We ran transition-state theory on optB88-vdW//r²SCAN+rVV10 on the reaction MoO2Cl2 → MoO2Cl* + Cl* at a full inhibitor layer of 1,2-ethanedithiol (bound by ethanedithiol → C2H5S2* + ½ H2; 3.4 per nm²), less one molecule per cell, on TiN (100), bare (cell footprint 1.78 nm², gas pressure set to 10 Pa) (remark: not checked against measurements; an unconfirmed saddle; other bonds change too; the reference layer relaxed to a lower form; with estimated vibrations) and found that its log10 of the reverse rate constant in s⁻¹ (400 °C) is 3.1. When the reaction MoCl5 → MoCl4* + Cl* at a full inhibitor layer of octylphosphonic acid (bound by OctPO3H2 → PC8H18O3* + ½ H2; 5.4 per nm²), less one molecule per cell, on W (110), bare (cell footprint 1.48 nm², gas pressure set to 10 Pa) is calculated with transition-state theory on r²SCAN+rVV10 (remark: not checked against measurements; an inhibitor lifts off the surface, over an unknown barrier; from a constrained structure, not a true saddle; includes a rearrangement of the surface; other bonds change too; the adsorbed precursor is ionized, so this holds only at about one per cell; the inhibitors move aside, over an unknown barrier; the reference layer relaxed to a lower form; the top may be a constrained point on the way into the layer; the top may be too high; with estimated vibrations), the log10 of the net rate per site in s⁻¹, ignoring competing reactions (250 °C) is 4.1, the log10 of the net rate per site in s⁻¹, ignoring competing reactions (400 °C) is 4.1 and the log10 of the net rate per site in s⁻¹, ignoring competing reactions (550 °C) is 3.7. We ran transition-state theory on rev-vdW-DF2//r²SCAN+rVV10 on HfCl4 adsorbed on a full inhibitor layer of butanethiol (bound by BuSH → C4H9S* + ½ H2; 5.7 per nm²) on Ru(0001), with a quarter layer of O in hcp hollows (2×2) (1.76 nm² cell, gas at 10 Pa) (remark: not checked against measurements; with estimated vibrations) and found that its log10 of the equilibrium fractional coverage by the intact molecule, ignoring reactions (250 °C) is -10.7. We ran r²SCAN+rVV10 on the reaction O-H* + InCp → O-In* + CpH (InCp = (cyclopentadienyl)indium) at a full inhibitor layer of (dimethylamino)trimethylsilane (bound by SiMe3(NMe2) + H* → SiC3H9* + C2H7N; 2.5 per nm²), less one molecule per cell, on amorphous HfO2 surface with an OH density of 6.7 nm⁻² (simulation cell cross-section 1.19 nm²) (remark: one patch of a glass that a learned potential made) and found that its reacting H-C distance at the transition state is 1.38 Å, its reacting In-O distance at the transition state is 2.47 Å, its reacting O-H distance at the transition state is 1.26 Å, its reacting In-C distance at the transition state (shortest of 5) is 2.86 Å and its reacting In-C distance at the transition state (longest of 5) is 4.09 Å.